Task: estimate the RPBE on r²SCAN geometries result for Mg diffusing by the vacancy mechanism in RuTi in Pm-3m (at a Ru lattice site with a paired Ru vacancy, rich limits bounded by the pure elements or by spontaneously forming vacancies, no competing compounds included) (remark: the same calculation in r2SCAN missed its lab check; an upper bound; diffusion in real samples may be far faster).
Answer: Q with thermal equilibrium vacancies (Ru-rich limit) 6.37 eV and Q with thermal equilibrium vacancies (Ti-rich limit) 4.89 eV

Q: What does HSE06 on r²SCAN geometries give for an O atom (bonded to 2 Ga and 1 Zn at 1.87 to 1.94 Å) in amorphous phase of In-Ga-Zn-O with 2:3:1 cation stoichiometry (defect-free, melt-quenched sample 4) (remark: such values missed their lab check; a learned potential made the glass; the sign means little, as η is near 1)?
A: The ¹⁷O quadrupole coupling constant (C_Q) is 5.55 MHz.

Q: What does r²SCAN+rVV10 give for the removal of one surface atom as GeF2(g) on H-terminated Ge(111) (one H per top Ge atom) with 2.4 H per nm² replaced by F (surface area of 1.25 nm² per cell) (remark: not checked against measurements; an upper bound)?
A: The lowest-energy removal cost among the sites examined, any ligands taken off the surface is 4.14 eV.

Q: What does harmonic transition-state theory on optB88-vdW//rev-vdW-DF2 give for Ir(hfac)(CO)2* → Ir(CF3C(O)CC(CF3)O)(CO)2* + H* on Ir(211) + 7.7 CO/nm² (1.82 nm² cell, hfac: hexafluoroacetylacetonate) (remark: the same calculation in rev-vdW-DF2 missed its lab check on clean surfaces' barriers; may be too fast, as any rise to the separated fragments isn't counted)?
A: The base-10 logarithm of the reaction probability per incident gas molecule at 300 °C, if not blocked by the layer is -7.6.